Crystal, System, Functional, Remark, Result
"silanol-terminated alpha-quartz SiO2 (0001) surface, 9.7 OH nm⁻², all geminal", "etch step (*O)2Si(OH)2 + HF(g) → (*O)2SiF(OH) + H2O(g) (HF replacing OH, with a neighbouring group of the surface as the proton's relay), 1.44 nm² supercell", r2SCAN+rVV10, -, "lower bound on ν‡, the imaginary frequency at the saddle point 245 1/cm"
β-Si3N4(0001) with a mixed termination of 6.0 OH nm⁻² and 6.0 NH nm⁻², "etch step (*N)2(*NH)Si(OH) + HF(g) → (*N)2(*NH)SiF + H2O(g) (HF replacing OH, with a neighbouring group of the surface as the proton's relay), cell area 1.50 nm²", r2SCAN+rVV10, "the saddle covers only a later part of the step; the surface is metastable, as it has a lower form; so low a frequency is only rough", ν_imag(TS) (lower bound) 128 1/cm
Si(100) 2×1 with both atoms of every dimer bearing one H, "etch step (*Si)2(*SiH)SiF + HF(g) + H2O(g) → (*Si)2SiF2 + *SiH2 + H2O(g) (HF breaking the Si-Si dimer bond, with H2O as the proton's relay), 1.18 nm² supercell", r2SCAN+rVV10, -, "lower bound on ν‡, the imaginary frequency at the saddle point 381 1/cm"
Ge(100)-2×1 with the dangling bond of every dimer atom saturated by one H, "etch step (*Ge)2(*GeH)GeF + HF(g) + H2O(g) → (*Ge)(*GeH)GeF2 + *GeH + H2O(g) (HF breaking the Ge-Ge back bond, with H2O as the proton's relay), cell area 1.28 nm²", r2SCAN+rVV10, -, ν_imag(TS) (lower bound) 811 1/cm
"fluorinated rutile GeO2(110), with 5.6 terminal F and 5.6 bridging F per nm²", "etch step *GeF2 + HCl(g) → *GeF2-Cl + H (on 1 O) (HCl splitting its H-Cl bond), at a site with one Ge that starts bonded to O at 1.84, O at 1.84, O at 1.86, O at 1.86, F at 1.92 and F at 1.92 Å, 1.07 nm² cell", r2SCAN+rVV10, sensitive to the slab's thickness; so low a frequency is only rough, ν_imag(TS) (lower bound) 145 1/cm
"fluorinated monoclinic ZrO2(-111), with 18.0 F per nm²", "etch step *ZrF5 + HF(g) → *ZrF5-F + H (on 1 O) (HF splitting its H-F bond), cell area 1.33 nm²", r2SCAN+rVV10, "the surface is metastable, as it has a lower form; so low a frequency is only rough", ν_imag(TS) (lower bound) 55 1/cm
"Si0.5Ge0.5(100)-(2×1), with one H on each dimer atom", "etch step (*Si)2SiF2 + HF(g) + H2O(g) → (*Si)SiF3 + *SiH + H2O(g) (HF breaking the Si-Si back bond, with H2O as the proton's relay; once the site has reacted with 1 HF), at the Si that starts bonded to F at 1.60, F at 1.61, Si at 2.34 and Si at 2.35 Å, whose 2.35 Å bond breaks, 1.22 nm² cell", r2SCAN+rVV10, one random arrangement of the alloy; so low a frequency is only rough, ν_imag(TS) (lower bound) 111 1/cm
OH-covered amorphous InGaZnO4 (6.9 nm⁻²), "etch step *Ga + *OH + HF(g) + NH3(g) → *Ga-F + H2O(g) + NH3(g) (HF turning OH into H2O, with NH3 as the proton's relay, with its F going to Ga), 1.16 nm² supercell", r2SCAN+rVV10, "one patch of a glass that a learned potential made; the saddle covers only a later part of the step; the surface is metastable, as it has a lower form", "lower bound on ν‡, the imaginary frequency at the saddle point 170 1/cm"
pristine Ru(0001), "reaction Ru(PhEt)(Et-chd) → Ru(PhEt)* + Et-chd* (Ru(PhEt)(Et-chd) = (1-ethyl-1,4-cyclohexadiene)(ethylbenzene)ruthenium), surface cell area 1.01 nm²", r2SCAN+rVV10, -, lower bound on the magnitude of the imaginary vibrational frequency at the transition state 103 1/cm; zero-point correction to the TS energy referenced to the separated reactants -0.16 eV
clean Si(001)-2×1 with +1.5% in-plane biaxial strain, "reaction In (second layer) + Si (top layer) → In (top layer) + Si (second layer) (direct exchange between the top two layers; the two bonded atoms swap places directly, with no adatom or vacancy to help), 2.44 nm² supercell", r2SCAN+rVV10, -, lower bound on the imaginary vibrational wavenumber of the transition state 122 1/cm
amorphous TiO2 with 4.1×10¹⁴ OH/cm², "reaction C2H3O2* + H2O → AcOH + OH* at a full inhibitor layer of acetic acid (bound by AcOH + OH* → C2H3O2* + H2O; 4.1 per nm²), surface cell area 1.46 nm²", r2SCAN+rVV10, one patch of a glass that a learned potential made, lower bound on the magnitude of the imaginary vibrational frequency at the transition state 162 1/cm; zero-point correction to the TS energy referenced to the separated reactants 0.02 eV
"hydroxylated MgO(111), with 13.1 bridging OH per nm²", "etch step *Mg + *OH + HCl(g) → *Mg-Cl + H2O(g) (HCl turning OH into H2O), 0.91 nm² cell", r2SCAN+rVV10, the saddle covers only a later part of the step; the saddle may be that of another motion; so low a frequency is only rough, ν_imag(TS) (lower bound) 34 1/cm
amorphous Ta2O5 with 4.7 OH per nm², "etch step *Ta + *OH + HF(g) → *Ta-F + H2O(g) (HF turning OH into H2O), at a site with one Ta that starts bonded to O at 1.88, O at 1.93, O at 1.98, O at 2.01, O at 2.02 and O at 2.14 Å, 1.27 nm² cell", r2SCAN+rVV10, "one patch of a glass that a learned potential made; the saddle covers only a later part of the step; the surface is metastable, as it has a lower form; so low a frequency is only rough", ν_imag(TS) (lower bound) 143 1/cm
clean Si(001)-2×1 with +3.0% in-plane biaxial strain, "reaction Ga (adatom) + Si (top layer) → Ga (top layer) + Si (adatom) (an adatom's exchange into the top layer), 2.51 nm² supercell", r2SCAN+rVV10, a bare dimer is flat rather than buckled in some state; on this stretched face a flat dimer may be lower, lower bound on the imaginary vibrational wavenumber of the transition state 47 1/cm